Simulation summary

crystal & system & method & mean-field Curie temperature from energy mapping [K] & Curie-Weiss temperature from energy mapping [K] & magnon bandwidth W from a fit to the energies of magnetic configurations [meV] & spin wave stiffness coefficient from exchange constants fitted to spin configurations [meV Å²] \\
\hline
1T-chromium ditelluride & transition: Curie & r2SCAN+rVV10 fit to orders & 569 & 569 & 153 & 384 \\
double perovskite In$_2$MnNiO$_6$ & transition: Curie & r2SCAN+U fit to orders & 129 & 121 & 60 & 51 \\